cubic Na3Bi by r²SCAN+rVV10 -> calculated density 4.30 g cm⁻³, decomposition energy ΔEd (compound minus competing phases) 9 meV atom⁻¹, cohesive energy (E_coh) 1.98 eV atom⁻¹ [measured: Na3Bi (P63/mmc): density 3.7 g/cm³]
rhombohedral ordered Hg0.5Cd0.5Te (space group No. 160) by r²SCAN -> calculated density 6.65 g cm⁻³, decomposition energy ΔEd (compound minus competing phases) 4 meV atom⁻¹
rhombohedral BaCaMgTe3 (space group No. 160) by r²SCAN -> calculated density 4.35 g cm⁻³, decomposition energy ΔEd (compound minus competing phases) 108 meV atom⁻¹, cohesive energy (E_coh) 3.70 eV atom⁻¹
zinc blende RuC, no spin by r²SCAN+rVV10 -> calculated density 8.13 g cm⁻³, cohesive energy (E_coh) 6.81 eV atom⁻¹
cubic CaCo2O4 (space group No. 227) by r²SCAN -> calculated density 4.94 g cm⁻³, decomposition energy ΔEd (compound minus competing phases) 126 meV atom⁻¹, cohesive energy (E_coh) 5.06 eV atom⁻¹
orthorhombic MoO3 (space group No. 40) by r²SCAN+U -> calculated density 3.76 g cm⁻³ [measured: MoO3 (molybdite, Pnma): density 4.71 g/cm³ (299 K, X-ray density)]
orthorhombic YBiGaSbO7 (space group No. 46) by r²SCAN -> calculated density 7.20 g cm⁻³, decomposition energy ΔEd (compound minus competing phases) 5 meV atom⁻¹, cohesive energy (E_coh) 5.09 eV atom⁻¹
rhombohedral Ni5Ti3O12 (space group No. 146) by r²SCAN+U -> calculated density 5.29 g cm⁻³, decomposition energy ΔEd (compound minus competing phases) 32 meV atom⁻¹